At the r2SCAN meta-GGA level, an O atom (bonded to 2 In and 2 Zn at 2.02 to 2.21 Å) in In-Ga-Zn oxide (amorphous, 4:2:3 metal atomic ratio) (quenched sample no. 3, free of defects) (remark: such values missed their lab check; a learned potential made the glass) shows a quadrupole coupling C_Q of ¹⁷O of 1.58 MHz and a field-gradient asymmetry η of 0.62.